Computed values

When Ag5Pb2O6 (P-31m) (-3.6% uniaxial strain along [0001]) is calculated with PET-OMat-S (machine-learned potential), the energy difference ΔE with respect to the unstrained lattice is 7.336 meV per atom and the uniaxial stress (+ tensile, − compressive) is -3.981 GPa. When Sb2STe2 (R3m) (+1% biaxial strain in the (0001) plane, other dimensions held) is calculated with PBE+D3(BJ) (remark: without LO-TO splitting), the highest phonon wavenumber at q = 0 (without LO–TO splitting) is 205 1/cm. We ran PBE+D4 on In2S2Se (Cc) (remark: doubtful: it includes the strain energy of another functional's geometry) and found that its ΔEf is -0.60 eV per atom. We ran DFT-PBEsol on TiGe2O6 (C2) and found that its lowest zone-centre optic mode frequency (negative when imaginary) is 89.26 1/cm, its one-third of the trace of the high-frequency dielectric tensor is 3.264 and its orientationally averaged refractive index in the long-wavelength limit is 1.807.